{"compound": "GaV2O6", "space_group": "Cm, No. 8", "method": "r2SCAN+U", "average Bader volume of Ga [Å3]": 7.7, "average Bader volume of V [Å3]": 7.4, "average Bader volume of O [Å3]": 14.5}
{"compound": "CaEuAu2Ge2", "space_group": "Imm2, No. 44", "method": "r²SCAN", "average Bader volume of Ca [Å3]": 13.5, "average Bader volume of Eu [Å3]": 19.2, "average Bader volume of Au [Å3]": 26.8, "average Bader volume of Ge [Å3]": 21.8}
{"compound": "Li4FePo3O12", "space_group": "P2, No. 3", "method": "r²SCAN", "average Bader volume of Li [Å3]": 3.3, "average Bader volume of Fe [Å3]": 7.7, "average Bader volume of Po [Å3]": 12.8, "average Bader volume of O [Å3]": 14.9}
{"compound": "ScPdP", "space_group": "Pnma", "method": "r²SCAN", "average Bader volume of Sc [Å3]": 10.4, "average Bader volume of Pd [Å3]": 17.7, "average Bader volume of P [Å3]": 19.2}
{"compound": "Y2PdIn8", "space_group": "P4/mmm", "method": "r²SCAN", "average Bader volume of Y [Å3]": 17.2, "average Bader volume of Pd [Å3]": 21.3, "average Bader volume of In [Å3]": 25.7}
{"compound": "Sb4AsTe7", "space_group": "P-3m1, No. 164", "method": "r2SCAN+rVV10", "average Bader volume of Sb [Å3]": 26.1, "average Bader volume of As [Å3]": 22.2, "average Bader volume of Te [Å3]": 35.8}
{"compound": "CrRh4ZnGa2", "space_group": "P4/mmm, No. 123", "method": "r²SCAN", "average Bader volume of Cr [Å3]": 9.6, "average Bader volume of Rh [Å3]": 16.4, "average Bader volume of Zn [Å3]": 10.3, "average Bader volume of Ga [Å3]": 11.1}
{"compound": "Ti3Ni2Ga3", "space_group": "P-62m, No. 189", "method": "r²SCAN", "average Bader volume of Ti [Å3]": 10.2, "average Bader volume of Ni [Å3]": 15.7, "average Bader volume of Ga [Å3]": 17.7}
{"compound": "CsTl2CeCl6", "space_group": "P21/c, No. 14", "method": "r2SCAN+U", "average Bader volume of Cs [Å3]": 39.9, "average Bader volume of Tl [Å3]": 34.1, "average Bader volume of Ce [Å3]": 20.1, "average Bader volume of Cl [Å3]": 36.0}
{"compound": "HfTiFeCo", "space_group": "F-43m", "method": "r²SCAN", "average Bader volume of Hf [Å3]": 13.6, "average Bader volume of Ti [Å3]": 10.3, "average Bader volume of Fe [Å3]": 17.2, "average Bader volume of Co [Å3]": 17.0}
{"compound": "Na3Ir(NO2)6", "space_group": "R-3m, No. 166", "method": "r²SCAN", "average Bader volume of Na [Å3]": 8.5, "average Bader volume of Ir [Å3]": 13.7, "average Bader volume of N [Å3]": 7.4, "average Bader volume of O [Å3]": 15.3}
{"compound": "Sr2SiTe2Se2", "space_group": "P21/m, No. 11", "method": "r2SCAN+rVV10", "average Bader volume of Sr [Å3]": 20.1, "average Bader volume of Si [Å3]": 11.3, "average Bader volume of Te [Å3]": 45.8, "average Bader volume of Se [Å3]": 34.3}
{"compound": "AgVS2", "space_group": "P63/mmc, No. 194", "method": "r²SCAN", "average Bader volume of Ag [Å3]": 21.2, "average Bader volume of V [Å3]": 9.2, "average Bader volume of S [Å3]": 19.7}
{"compound": "Ni5RhGe2", "space_group": "Pbam, No. 55", "method": "r²SCAN", "average Bader volume of Ni [Å3]": 10.7, "average Bader volume of Rh [Å3]": 14.7, "average Bader volume of Ge [Å3]": 12.3}
{"compound": "ScTc2Be9", "space_group": "P63/mmc, No. 194", "method": "r²SCAN", "average Bader volume of Sc [Å3]": 10.2, "average Bader volume of Tc [Å3]": 21.8, "average Bader volume of Be [Å3]": 6.1}
{"compound": "ordered Zr0.5Ti0.5Sb", "space_group": "P21, No. 4", "method": "r²SCAN", "average Bader volume of Zr [Å3]": 16.1, "average Bader volume of Ti [Å3]": 13.0, "average Bader volume of Sb [Å3]": 28.1}
{"compound": "C4H2N3O4Rb", "space_group": "P21/c, No. 14", "method": "r2SCAN+rVV10", "average Bader volume of Rb [Å3]": 26.0, "average Bader volume of C [Å3]": 6.3, "average Bader volume of O [Å3]": 16.1, "average Bader volume of N [Å3]": 12.6, "average Bader volume of H [Å3]": 1.6}
{"compound": "Ti2Nb2Ni2C", "space_group": "I-4m2", "method": "r²SCAN", "average Bader volume of Ti [Å3]": 10.2, "average Bader volume of Nb [Å3]": 15.0, "average Bader volume of Ni [Å3]": 16.6, "average Bader volume of C [Å3]": 11.7}
{"compound": "Pd2ZnSi", "space_group": "Cmcm, No. 63", "method": "r²SCAN", "average Bader volume of Pd [Å3]": 16.8, "average Bader volume of Zn [Å3]": 12.0, "average Bader volume of Si [Å3]": 11.4}
{"compound": "Mn6Si5", "space_group": "Ibam", "method": "r²SCAN", "average Bader volume of Mn [Å3]": 10.8, "average Bader volume of Si [Å3]": 14.1}
{"compound": "Sr7Bi3N2", "space_group": "Cmmm", "method": "r2SCAN+rVV10", "average Bader volume of Sr [Å3]": 20.7, "average Bader volume of Bi [Å3]": 56.3, "average Bader volume of N [Å3]": 20.4}
{"compound": "CoNi2Rh", "space_group": "I-4m2", "method": "r²SCAN", "average Bader volume of Co [Å3]": 10.3, "average Bader volume of Ni [Å3]": 10.7, "average Bader volume of Rh [Å3]": 14.8}
{"compound": "CuSeO4", "space_group": "Pnma, No. 62", "method": "r²SCAN", "average Bader volume of Cu [Å3]": 9.3, "average Bader volume of Se [Å3]": 8.2, "average Bader volume of O [Å3]": 14.2}
{"compound": "Y2ScPt2", "space_group": "P4/mbm, No. 127", "method": "r²SCAN", "average Bader volume of Y [Å3]": 15.8, "average Bader volume of Sc [Å3]": 17.0, "average Bader volume of Pt [Å3]": 31.9}
{"compound": "Pd5Au4", "space_group": "C2/m, No. 12", "method": "r²SCAN", "average Bader volume of Pd [Å3]": 15.1, "average Bader volume of Au [Å3]": 17.2}
{"compound": "ordered Hf2Sn0.5Ge0.5N", "space_group": "P-6m2, No. 187", "method": "r²SCAN", "average Bader volume of Hf [Å3]": 13.7, "average Bader volume of Sn [Å3]": 25.8, "average Bader volume of Ge [Å3]": 22.3, "average Bader volume of N [Å3]": 12.1}
{"compound": "Ba3GeO5", "space_group": "I4/mcm, No. 140", "method": "r²SCAN", "average Bader volume of Ba [Å3]": 23.3, "average Bader volume of Ge [Å3]": 7.9, "average Bader volume of O [Å3]": 15.6}
{"compound": "Ba4BiAsBr2", "space_group": "P2/m, No. 10", "method": "r2SCAN+rVV10", "average Bader volume of Ba [Å3]": 31.1, "average Bader volume of Bi [Å3]": 58.8, "average Bader volume of As [Å3]": 49.4, "average Bader volume of Br [Å3]": 45.0}
{"compound": "La5PTe5", "space_group": "C2/m, No. 12", "method": "r2SCAN+rVV10", "average Bader volume of La [Å3]": 23.9, "average Bader volume of P [Å3]": 35.8, "average Bader volume of Te [Å3]": 46.1}
{"compound": "La8NiRh2C", "space_group": "P2/m, No. 10", "method": "r²SCAN", "average Bader volume of La [Å3]": 31.4, "average Bader volume of Ni [Å3]": 31.5, "average Bader volume of Rh [Å3]": 34.0, "average Bader volume of C [Å3]": 19.6}
{"compound": "Mo2MnGaN", "space_group": "P4/mmm, No. 123", "method": "r²SCAN", "average Bader volume of Mo [Å3]": 15.2, "average Bader volume of Mn [Å3]": 10.9, "average Bader volume of Ga [Å3]": 15.6, "average Bader volume of N [Å3]": 8.4}
{"compound": "Sr2Zn2Al", "space_group": "C2/m, No. 12", "method": "r²SCAN", "average Bader volume of Sr [Å3]": 22.4, "average Bader volume of Zn [Å3]": 32.6, "average Bader volume of Al [Å3]": 25.5}